Computed values

## N2O adsorbed on W(110)
optB88-vdW//rev-vdW-DF2 results
remark: the same calculation in rev-vdW-DF2 missed its lab check on binding energies; some starts fell apart, so it may be short-lived
adsorption Gibbs free energy ΔG_ads(T, p) at T = 200 °C and p = 10 Pa, harmonic approximation: 0.37 eV
adsorption Gibbs free energy ΔG_ads(T, p) at T = 300 °C and p = 10 Pa, harmonic approximation: 0.59 eV
adsorption Gibbs free energy ΔG_ads(T, p) at T = 400 °C and p = 10 Pa, harmonic approximation: 0.80 eV

## Al(CH2CHCH2)Cl2 adsorbed on CoAl(110) exposing both Al and Co atoms
optB88-vdW//rev-vdW-DF2 results
remark: the same calculation in rev-vdW-DF2 missed its lab check on binding energies; some starts fell apart, so it may be short-lived
adsorption Gibbs free energy ΔG_ads(T, p) at T = 200 °C and p = 10 Pa, harmonic approximation: -1.36 eV
adsorption Gibbs free energy ΔG_ads(T, p) at T = 300 °C and p = 10 Pa, harmonic approximation: -1.06 eV
adsorption Gibbs free energy ΔG_ads(T, p) at T = 400 °C and p = 10 Pa, harmonic approximation: -0.76 eV